{"compound": "Ti5Si", "space_group": "R32", "system": "(10-10) surface, 8.6 Å film", "method": "r2SCAN", "calculated VBM–CBM gap [eV]": 0.00}
{"compound": "KPbF₂Br", "space_group": "Cmcm", "system": "(100)-oriented surface, 8.9-Å-thick slab", "method": "HSE06", "calculated VBM–CBM gap [eV]": 4.99}
{"compound": "NiCu₂Sn₄", "space_group": "R3̄m", "system": "(0001)-oriented surface, 8.8-Å-thick slab", "method": "HSE06", "remark": "doubtful: it includes the strain energy of another functional's geometry", "surface energy [J m-2]": 0.81}
{"compound": "TaNb2Mo3", "space_group": "Pmma", "system": "(100) surface, 9.1 Å film", "method": "r2SCAN+SOC", "remark": "doubtful", "density of states within about 0.2 eV of the Fermi energy [states/eV per atom]": 0.835}
{"compound": "PtNi6Cu", "space_group": "P4/mmm", "method": "PBEsol", "density of states within about 0.4 eV of the Fermi energy [states/eV per atom]": 1.450, "spin polarization near the Fermi level [%]": -47.69, "highest spin moment of any atom [Bohr magnetons]": 0.578}
{"compound": "ordered HfTe₀.₅Se₃.₅", "space_group": "Pm", "method": "r2SCAN+SOC", "atomic volume [Å3/atom]": 25.8}
{"compound": "NbNi₂", "space_group": "I4/mmm", "system": "(001)-oriented surface, 11.7-Å-thick slab", "method": "MS1", "surface energy [J m-2]": 2.59}
{"compound": "Bi₂AsTe", "space_group": "R3̄m", "system": "(101̄0)-oriented surface, 6.5-Å-thick slab", "method": "r2SCAN", "remark": "doubtful", "density of states within about 0.2 eV of the Fermi energy [states/eV per atom]": 0.425}
{"compound": "YRhPtSi₂", "space_group": "P4/nmm", "system": "neutral Pt_{Y} defect, 40-atom supercell", "method": "r2SCAN+SOC", "density of states within about 0.4 eV of the Fermi energy [states/eV per atom]": 0.328}
{"compound": "Zr6RuIn", "space_group": "R-3", "system": "(10-10) surface, 4.7 Å film", "method": "GAM", "E_vac − E_F [eV]": 3.36}
{"compound": "MgBeZnTe₃", "space_group": "P3m1", "system": "(112̄0)-oriented surface, 4.2-Å-thick slab", "method": "HSE06", "calculated VBM–CBM gap [eV]": 3.02}
{"compound": "Ti₄Al₃", "space_group": "P6₃/m", "method": "PET-MAD-S 1.6 (machine-learned potential)", "remark": "without LO-TO splitting", "highest optical phonon frequency at Γ [cm^-1]": 342}
{"compound": "YScAs", "space_group": "P4/nmm", "method": "HSE06", "calculated VBM–CBM gap [eV]": 0.00}
{"compound": "Ir₂Cu₃Al₅", "space_group": "C2/m", "system": "Pd_{Cu} defect (10-fold site), 1 out of 12", "method": "r2SCAN", "substitution energy [eV]": -0.87}
{"compound": "Au₃SnP₇", "space_group": "P2₁/m", "system": "Sb_{Sn} defect, 1 out of 4", "method": "r2SCAN+rVV10", "substitution energy [eV]": 1.07}
{"compound": "K₂BaMnV₂O₈", "space_group": "P3̄m1", "system": "neutral Mn_{V} defect, 28-atom supercell", "method": "r2SCAN", "net spin magnetisation per cell [Bohr magnetons]": 12, "highest spin moment of any atom [Bohr magnetons]": 4.314}
{"compound": "FePt3", "space_group": "P63/mmc", "method": "vdW-DF2", "density of states within about 0.4 eV of the Fermi energy [states/eV per atom]": 1.106, "highest spin moment of any atom [Bohr magnetons]": 3.021, "measured": "FePt3 (Cu3Au type, Pm-3m): ordered moment 3.3 μB (for Fe, 0 K, saturation moment)"}
{"compound": "Rh₃In", "space_group": "Pmmn", "system": "(100)-oriented surface, 4.5-Å-thick slab", "method": "LDA", "density of states within about 0.2 eV of the Fermi energy [states/eV per atom]": 1.195}
{"compound": "La₃Cu₂", "space_group": "I4/mmm", "system": "(101)-oriented surface, 10.7-Å-thick slab", "method": "r2SCAN", "calculated VBM–CBM gap [eV]": 0.00}
{"compound": "CdAt₂", "space_group": "R3̄m", "system": "sheet, 4-layer", "method": "r2SCAN+D3(BJ)", "conduction-band effective mass [mₑ]": 0.16}
{"compound": "ZrTi₂Fe₃", "space_group": "P4/mmm", "method": "HSE06", "remark": "doubtful: it includes the strain energy of another functional's geometry", "formation energy from the elements [eV/atom]": 0.11}
{"compound": "Cu₂BiO₄", "space_group": "I4₁/a", "method": "vdW-DF-cx", "remark": "doubtful: it includes the strain energy of another functional's geometry", "formation energy from the elements [eV/atom]": -0.94}
{"compound": "NbO₂", "space_group": "Cmcm", "method": "r2SCAN", "remark": "doubtful: two programs disagree under PBEsol", "formation energy from the elements [eV/atom]": -2.62, "measured": "NbO2 (I41/a): formation enthalpy -799 kJ/mol, or -2.76 eV/atom (298 K)"}
{"compound": "Zr₂Rh₂In", "space_group": "P4/mbm", "method": "PBEsol", "lowest zone-centre optic mode frequency (negative when imaginary) [cm^-1]": 76.65}